1. IrCu3Zn (space group P21/m): r2SCAN minimum Cu–Zn interatomic distance 2.53 Å, first-neighbor distance r(Cu–Cu) 2.54 Å, minimum Ir–Zn interatomic distance 2.54 Å
2. Y2CuO4 (space group I4/mmm): r2SCAN electron effective mass in the ab plane 0.58 mₑ
3. K2Se (space group Pnma): r²SCAN+rVV10 formation energy from the elements -1.29 eV per atom; vs experiment: K2Se (CaF2 structure (C1), Fm-3m): formation enthalpy = -373 kJ/mol (298 K)
4. SrHf4Se8 (space group R-3m, rhombohedral): r²SCAN+rVV10 ε′(633 nm) 8.3, absorptive part ε_2 of the complex permittivity for 633 nm light 0.35
5. Cs2Cu3ZrF12 (space group P21/m, monoclinic): r²SCAN+U mean Bader basin volume V_Bader of Cs 36.2 Å^3, mean Bader basin volume V_Bader of Cu 9.1 Å^3, mean Bader basin volume V_Bader of Zr 9.6 Å^3, mean Bader basin volume V_Bader of F 14.4 Å^3
6. Tl2InTiBr6 (space group P-1, triclinic): r²SCAN+U+rVV10 Ti atomic magnetic moment μ(Ti) 0.89 μ_B
7. YNi3As2 (space group P-3m1, trigonal): r2SCAN average net Bader charge per Y atom 1.71 e, average net Bader charge per Ni atom -0.06 e, average net Bader charge per As atom -0.77 e
8. Sr2Ni4Ga3Si (space group P-4m2, tetragonal): r2SCAN hyperbolic bandwidth 0.00 eV, mean imaginary dielectric constant ε₂ due to interband transitions at wavelengths of 800 to 2500 nm 38
9. NaCd2Zn2P3 (space group R-3m): r2SCAN energy separation between the two highest valence bands 0.00 eV
10. Ba3YbTa2O9 (space group P-3m1): r2SCAN wavelength of the dip in R(λ) 550 nm, dip reflectivity R_dip 7 %
11. La6In5Ga (space group Cmmm): r2SCAN L* (CIELAB colour) 83, redness (a*) -5, CIELAB b* 2, chroma C* 5
12. C20H5F5 (space group P-1, triclinic): r²SCAN+rVV10 C 2p orbital occupancy per atom 2.6, VBM-referenced center of mass of the occupied C 2p partial DOS -5.10 eV, H 1s orbital occupancy per atom 0.7, VBM-referenced center of mass of the occupied H 1s partial DOS -6.07 eV, F 2p orbital occupancy per atom 5.0, VBM-referenced center of mass of the occupied F 2p partial DOS -6.93 eV
13. Sr2Ni4InAs3 (space group P-4m2, tetragonal): r2SCAN L* (CIELAB colour) 73, redness (a*) 2, CIELAB b* 19, chroma C* 19
14. Sr4AuGa3 (space group Pmm2): r2SCAN calculated band-gap energy 0.00 eV
15. Rb2NpCl6 (space group Fm-3m): r²SCAN+rVV10 N_v at 300 K 6.3e+20 per cm³, spacing between the uppermost valence band and the next one of like spin 0.00 eV, absolute VBM↑–VBM↓ separation 1.25 eV
16. NiTiVS4 (space group Cm): HSE06 calculated band-gap energy 0.73 eV
17. EuZrS3 (space group Pnma, orthorhombic): r2SCAN average net Bader charge per Eu atom 1.60 e, average net Bader charge per Zr atom 2.17 e, average net Bader charge per S atom -1.26 e
18. C18H10S2 (space group P21/c, monoclinic): HSE06 calculated band-gap energy 2.96 eV
19. Cs3RbW2S8 (space group P-3m1): r²SCAN with spin–orbit coupling SOC-induced valence-band spin splitting 0.00 meV, linear spin-splitting coefficient for holes 0.00 eV Å, energy separation of the spin-split conduction bands 0.00 meV, CB spin-splitting coefficient α 0.00 eV Å
20. LiTlTiF6 (space group P312): r2SCAN single-crystal elastic constant C11 53.2 GPa, single-crystal elastic constant C12 24.0 GPa, single-crystal elastic constant C13 21.3 GPa, single-crystal elastic constant C33 44.1 GPa, single-crystal elastic constant C44 13.1 GPa, single-crystal elastic constant C15 6.2 GPa
21. Pd2Cu3Zn4 (space group C2/m, monoclinic): r2SCAN DOS at the Fermi level 0.25 per eV per atom
22. SrTiIrO6 (space group P312, trigonal): r2SCAN unsigned on-site spin magnetic moment (Ir, w/ SOC) 1.07 μ_B, unsigned on-site spin magnetic moment (O, w/ SOC) 0.16 μ_B
23. SrAg2Zn (space group Cmcm, orthorhombic): r2SCAN Zn quadrupolar coupling magnitude 4.21 MHz, highest NQR transition frequency for Zn 1.25 MHz
24. SrSiN2 (space group P21/c, monoclinic): r2SCAN V_zz at the Sr nucleus -9.23 ×10²¹ V/m², (V_xx − V_yy)/V_zz at the Sr site 0.92, Sr quadrupolar coupling magnitude 68.1 MHz, highest NQR transition frequency for Sr 10.5 MHz, V_zz at the Si nucleus 1.91 ×10²¹ V/m², (V_xx − V_yy)/V_zz at the Si site 0.11